Calculations on S GB diffusion in fcc Ir (along the Σ7 (321)[-111] symmetric tilt GB) with RPBE (remark: the same calculation in r2SCAN missed its lab check) yield a S–V pair migration energy along [-111] (Ir sites) of 1.57 eV, a S–V pair migration energy along [1-45] (Ir sites) of 1.72 eV, an Em^[-111] (S interstitial/interstitialcy) of 1.06 eV and an Em^[1-45] (S interstitial/interstitialcy) of 1.45 eV.